| compound | space group | functional | mean distance d_avg of the 6 nearest atoms from the W site [angstrom] |
|---|---|---|---|
| SnWS3Se | Pm, no. 6 | r²SCAN+rVV10 | 2.465 |